DFT results

formula, symmetry, method, result, observed
K2HfCl2F4, "C2/m, #12", DFT-r2SCAN, hole effective mass along the b axis 9.1 m0; hole effective mass mh* at 10° from the (001) normal 27 m0, -
InAl2Cl8, C2/m, r2SCAN+rVV10, mh* at 6° from [10−1] 9.3 m0; hole effective mass along the b axis 11 m0; hole effective mass mh* at 30° from the (001) normal 41 m0, -
(NH4)2TiP4O13, "P-1, #2", r2SCAN+rVV10, hole effective mass mh* at 16° from [100] 13 m0; hole effective mass at 18° from the normal to the ac plane 36 m0, -
Ag5Br4F, R3m, r2SCAN+rVV10, hole effective mass in the ab plane 1.3 m0, -
BaMg(SeO4)2, "R-3, #148", DFT-r2SCAN, hole effective mass in the ab plane 4.1 m0; hole effective mass along the c axis 22 m0, -
Sr5(PO4)3Cl, P63/m, DFT-r2SCAN, hole effective mass in the ab plane 8.2 m0; hole effective mass along the c axis 5.6 m0, -
Y4O4Se3, Amm2, DFT-r2SCAN, hole effective mass along the b axis 0.34 m0; effective hole mass parallel to a 0.72 m0; hole effective mass along the c axis 3.1 m0, -
CdPuO4, "Cmmm, #65", DFT-r2SCAN, hole effective mass along the c axis 0.78 m0; hole effective mass along the b axis 30 m0; effective hole mass parallel to a 31 m0, -
LiBaBS3, "P21/c, #14", DFT-r2SCAN, hole effective mass along the b axis 0.78 m0; hole effective mass mh* at 15° from the (001) normal 0.93 m0; hole effective mass mh* at 15° from [100] 6.4 m0, -
Cs3HoEr2Te6, "C2/m, #12", r2SCAN+rVV10, hole effective mass along the b axis 0.37 m0; effective hole mass parallel to a 0.37 m0; mh* (⊥ ab plane) 2.8 m0, -
Ca2Ni3O8, "C2/m, #12", r2SCAN+U, effective hole mass parallel to a 1.9 m0; hole effective mass along the b axis 2.2 m0, -
FrNbOBr4, "C2, #5", r2SCAN+rVV10, mh* at 23° from [101] 1.9 m0; hole effective mass along the b axis 4.0 m0; mh* at 2° from [10−1] 5.2 m0, -
wurtzite gallium antimonide, "P63mc, #186", r2SCAN+rVV10, hole effective mass in the ab plane 0.35 m0; hole effective mass along the c axis 0.59 m0, "GaSb (F-43m): hole mass = 0.4 m_e (approximate), hole mass = 0.06 m_e (smallest effective mass)"
Cs2CeBr4Cl2, "C2/m, #12", r2SCAN+rVV10, hole effective mass along the b axis 1.3 m0; effective mass of holes at 5° to the c-axis 4.7 m0; hole effective mass at 5° from the normal to the bc plane 24 m0, -
CrTiGeO6, "P42nm, #102", r2SCAN+U, hole effective mass in the ab plane 1.8 m0; hole effective mass along the c axis 2.4 m0, -
BaGdCuTe2Se, "Cmcm, #63", r2SCAN+rVV10, effective hole mass parallel to a 0.30 m0; hole effective mass along the b axis 0.69 m0; hole effective mass along the c axis 1.9 m0, -
C13H17N7O, P-1, r2SCAN+rVV10, hole mass mh at 5° off the b-axis 12 m0; mh* at 26° from [10−1] 32 m0, -
BaLaAgCl6, "P-31c, #163", r2SCAN+rVV10, hole effective mass in the ab plane 21 m0; hole effective mass along the c axis 17 m0, -
Ca2PbCoCl8, "P2/m, #10", r2SCAN+U+rVV10, mh* at 4° from [10−1] 0.77 m0; hole effective mass along the b axis 1.3 m0; mh* at 7° from [101] 7.7 m0, -
Sn6GeF16, C2/c, r2SCAN+rVV10, hole effective mass at 18° from the normal to the bc plane 2.5 m0; effective mass of holes at 18° to the c-axis 5.2 m0; hole effective mass along the b axis 9.1 m0, -
KZnBr3·2H2O, "P21/c, #14", DFT-r2SCAN, hole effective mass along the b axis 3.9 m0; hole effective mass at 25° from the normal to the bc plane 5.0 m0; mh* at 2° from [10−1] 21 m0, -
Fr5AgPoO2, "P4/mmm, #123", r2SCAN+rVV10, hole effective mass in the ab plane 1.2 m0; hole effective mass along the c axis 47 m0, -
RaBAsO5, P3121, DFT-r2SCAN, hole effective mass in the ab plane 39 m0; hole effective mass along the c axis 0.80 m0, -
La4N2Se3, "C2/c, #15", r2SCAN+rVV10, hole effective mass along the b axis 1.1 m0; effective hole mass parallel to a 1.9 m0; hole effective mass along the c axis 3.1 m0, -